First-principles data

crystal; system; theory; remark; result
O3 adsorbed on Si0.5Ge0.5(100)-(2×1), with one H on each dimer atom; coverage 0.82 per nm², intact; r2SCAN+rVV10; "one random arrangement of the alloy; at best metastable, as a reacted form is lower in r2SCAN+rVV10; a bond of the surface opens"; "surface distortion energy 2.11 eV; adsorbate deformation energy 2.06 eV; interaction energy between the distorted adsorbate and distorted surface -7.29 eV; E_ads,nl (nonlocal dispersion part of the adsorption energy) -0.16 eV; change in zero-point energy upon adsorption 0.04 eV; highest-frequency harmonic mode of the adsorbate 908 1/cm"
Cl adatom on H-terminated Si(100)-(2×1) (one H per dimer atom); surface concentration 0.85E14 cm-2; r2SCAN+rVV10; a bond of the surface opens; "surface distortion energy 2.43 eV; interaction energy between the distorted adsorbate and distorted surface -4.49 eV; E_ads,nl (nonlocal dispersion part of the adsorption energy) -0.12 eV; change in zero-point energy upon adsorption 0.03 eV; highest-frequency harmonic mode of the adsorbate 522 1/cm"
SF6 on O-terminated TiN(111), with 1 ML O in the next-layer N sites and 1/3 of the O atoms capped by H; adsorbed as the whole molecule, 1.08 per square nanometre; r2SCAN+rVV10; "an idealized termination; at best metastable, as a reacted form is lower in r2SCAN+rVV10"; "surface distortion energy 0.00 eV; adsorbate deformation energy 0.00 eV; interaction energy between the distorted adsorbate and distorted surface -0.30 eV; E_ads,nl (nonlocal dispersion part of the adsorption energy) -0.22 eV"
Hf(OiPr)4 adsorbed on bare Mo(110); adsorbed as the whole molecule, 0.65 per square nanometre; r2SCAN+rVV10; -; "surface distortion energy 0.38 eV; adsorbate deformation energy 3.07 eV; interaction energy between the distorted adsorbate and distorted surface -7.12 eV; E_ads,nl (nonlocal dispersion part of the adsorption energy) -1.50 eV"
Mo(NtBu)2(NMe2)2 adsorbed on α-cristobalite SiO2(101) with 2.4 OSiMe3 and 2.4 OH per nm²; adsorbed as the whole molecule, 0.61 per square nanometre; r2SCAN+rVV10; one of several forms of this termination; "surface distortion energy 0.17 eV; adsorbate deformation energy 0.07 eV; interaction energy between the distorted adsorbate and distorted surface -1.06 eV; E_ads,nl (nonlocal dispersion part of the adsorption energy) -0.79 eV"
adsorbed AlCl3 on a bare β-Si3N4 (0001) surface; adsorbed as the whole molecule, 0.67 per square nanometre; r2SCAN+rVV10; "the surface is metastable, as it has a lower form; at best metastable, as a reacted form is lower in r2SCAN+rVV10"; "surface distortion energy 0.76 eV; adsorbate deformation energy 1.24 eV; interaction energy between the distorted adsorbate and distorted surface -6.21 eV; E_ads,nl (nonlocal dispersion part of the adsorption energy) -0.40 eV; change in zero-point energy upon adsorption 0.05 eV; highest-frequency harmonic mode of the adsorbate 902 1/cm"
HCl adsorbed on the clean Pt(111) surface; adsorbed as the whole molecule, 0.94 per square nanometre; r2SCAN+rVV10; at best metastable, as a reacted form is lower in r2SCAN+rVV10; "surface distortion energy 0.01 eV; adsorbate deformation energy 0.01 eV; interaction energy between the distorted adsorbate and distorted surface -0.37 eV; E_ads,nl (nonlocal dispersion part of the adsorption energy) -0.18 eV; change in zero-point energy upon adsorption 0.02 eV; highest-frequency harmonic mode of the adsorbate 2700 1/cm"
H2 adsorbed on bare bixbyite In2O3(111); coverage 0.56 per nm², intact; r2SCAN+rVV10; -; "surface distortion energy 0.00 eV; adsorbate deformation energy 0.00 eV; interaction energy between the distorted adsorbate and distorted surface -0.14 eV; E_ads,nl (nonlocal dispersion part of the adsorption energy) -0.05 eV; change in zero-point energy upon adsorption 0.07 eV; highest-frequency harmonic mode of the adsorbate 4292 1/cm"
atomic F adsorbed on bare Rh(111); coverage 1.01 per nm²; r2SCAN+rVV10; -; "surface distortion energy 0.09 eV; interaction energy between the distorted adsorbate and distorted surface -3.83 eV; E_ads,nl (nonlocal dispersion part of the adsorption energy) -0.10 eV; change in zero-point energy upon adsorption 0.04 eV; highest-frequency harmonic mode of the adsorbate 364 1/cm"
HF adsorbed on the clean Cu(111) surface; adsorbed as the whole molecule, 1.14 per square nanometre; r2SCAN+rVV10; -; "surface distortion energy 0.00 eV; adsorbate deformation energy 0.01 eV; interaction energy between the distorted adsorbate and distorted surface -0.22 eV; E_ads,nl (nonlocal dispersion part of the adsorption energy) -0.08 eV; change in zero-point energy upon adsorption 0.02 eV; highest-frequency harmonic mode of the adsorbate 3807 1/cm"
PhSH adsorbed on Ru(0001), with a quarter layer of O in hcp hollows (2×2); coverage 0.99 per nm², intact; r2SCAN+rVV10; at best metastable, as a reacted form is lower in r2SCAN+rVV10; "surface distortion energy 0.06 eV; adsorbate deformation energy 0.02 eV; interaction energy between the distorted adsorbate and distorted surface -1.89 eV; E_ads,nl (nonlocal dispersion part of the adsorption energy) -0.60 eV"
ZnEt2 adsorbed on hydroxylated α-Al2O3(0001), with 15.3 bridging OH per nm²; adsorbed as the whole molecule, 0.73 per square nanometre; r2SCAN+rVV10; -; "surface distortion energy 0.12 eV; adsorbate deformation energy 0.54 eV; interaction energy between the distorted adsorbate and distorted surface -1.54 eV; E_ads,nl (nonlocal dispersion part of the adsorption energy) -0.42 eV"
trisilylamine adsorbed on hydroxylated rutile SnO2(110), with 4.7 terminal OH and 4.7 bridging OH per nm²; coverage 0.78 per nm², intact; r2SCAN+rVV10; at best metastable, as a reacted form is lower in r2SCAN+rVV10; "surface distortion energy 0.02 eV; adsorbate deformation energy 0.04 eV; interaction energy between the distorted adsorbate and distorted surface -0.60 eV; E_ads,nl (nonlocal dispersion part of the adsorption energy) -0.35 eV"
AlMe2Cl adsorbed on bare 4H-SiC(11-20); adsorbed as the whole molecule, 0.93 per square nanometre; r2SCAN+rVV10; -; "surface distortion energy 0.70 eV; adsorbate deformation energy 2.30 eV; interaction energy between the distorted adsorbate and distorted surface -6.44 eV; E_ads,nl (nonlocal dispersion part of the adsorption energy) -0.45 eV"
H2O adsorbed on bare TaC(100); coverage 0.78 per nm², intact; r2SCAN+rVV10; -; "surface distortion energy 0.06 eV; adsorbate deformation energy 0.00 eV; interaction energy between the distorted adsorbate and distorted surface -0.91 eV; E_ads,nl (nonlocal dispersion part of the adsorption energy) -0.14 eV; change in zero-point energy upon adsorption 0.09 eV; highest-frequency harmonic mode of the adsorbate 3764 1/cm"
RuCp2 adsorbed on a free monolayer of MoS2, with one top S in 16 missing; adsorbed as the whole molecule, 0.72 per square nanometre; r2SCAN+rVV10; the gap nearly closes, so it's sensitive to the cell and method; "surface distortion energy 0.00 eV; adsorbate deformation energy 0.01 eV; interaction energy between the distorted adsorbate and distorted surface -0.56 eV; E_ads,nl (nonlocal dispersion part of the adsorption energy) -0.45 eV"
OH adsorbed on bare θ-TaN(0001), ending in Ta; adsorbed as the whole molecule, 1.12 per square nanometre; r2SCAN+rVV10; "the surface is metastable, as it has a lower form; at best metastable, as a reacted form is lower in r2SCAN+rVV10"; "surface distortion energy 0.07 eV; adsorbate deformation energy 0.01 eV; interaction energy between the distorted adsorbate and distorted surface -5.78 eV; E_ads,nl (nonlocal dispersion part of the adsorption energy) -0.15 eV; change in zero-point energy upon adsorption 0.14 eV; highest-frequency harmonic mode of the adsorbate 3785 1/cm"
pyridine adsorbed on bare Ta(110); coverage 0.81 per nm², intact; r2SCAN+rVV10; -; "surface distortion energy 0.33 eV; adsorbate deformation energy 4.07 eV; interaction energy between the distorted adsorbate and distorted surface -8.43 eV; E_ads,nl (nonlocal dispersion part of the adsorption energy) -0.64 eV"
HexSH adsorbed on bare Cu2O(111); coverage 0.81 per nm², intact; r2SCAN+rVV10; -; "surface distortion energy 0.51 eV; adsorbate deformation energy 0.15 eV; interaction energy between the distorted adsorbate and distorted surface -2.77 eV; E_ads,nl (nonlocal dispersion part of the adsorption energy) -0.60 eV"
H adatom on clean m-HfO2(001); surface concentration 0.95E14 cm-2; r2SCAN+rVV10; the surface is metastable, as it has a lower form; "surface distortion energy 1.37 eV; interaction energy between the distorted adsorbate and distorted surface -2.97 eV; E_ads,nl (nonlocal dispersion part of the adsorption energy) -0.06 eV; change in zero-point energy upon adsorption 0.30 eV; highest-frequency harmonic mode of the adsorbate 3541 1/cm"
SiMe4 adsorbed on amorphous InGaZnO4 with 6.9 OH per nm²; adsorbed as the whole molecule, 0.86 per square nanometre; r2SCAN+rVV10; "one small patch, and a learned potential made the glass; the surface is metastable, as it has a lower form"; "surface distortion energy 0.08 eV; adsorbate deformation energy 0.02 eV; interaction energy between the distorted adsorbate and distorted surface -0.70 eV; E_ads,nl (nonlocal dispersion part of the adsorption energy) -0.33 eV"
dicobalt hexacarbonyl tert-butylacetylene adsorbed on bare Co(0001); adsorbed as the whole molecule, 0.68 per square nanometre; r2SCAN+rVV10; -; "surface distortion energy 0.67 eV; adsorbate deformation energy 6.24 eV; interaction energy between the distorted adsorbate and distorted surface -11.47 eV; E_ads,nl (nonlocal dispersion part of the adsorption energy) -1.52 eV"
NH2 adsorbed on bare hexagonal La2O3(0001); coverage 0.83 per nm², intact; r2SCAN+rVV10; -; "surface distortion energy 0.07 eV; adsorbate deformation energy 0.01 eV; interaction energy between the distorted adsorbate and distorted surface -0.75 eV; E_ads,nl (nonlocal dispersion part of the adsorption energy) -0.10 eV; change in zero-point energy upon adsorption 0.10 eV; highest-frequency harmonic mode of the adsorbate 3518 1/cm"
DMAC on H-capped Ge(111) (one H per top Ge); adsorbed as the whole molecule, 0.80 per square nanometre; r2SCAN+rVV10; -; "surface distortion energy 0.04 eV; adsorbate deformation energy 0.08 eV; interaction energy between the distorted adsorbate and distorted surface -0.62 eV; E_ads,nl (nonlocal dispersion part of the adsorption energy) -0.25 eV"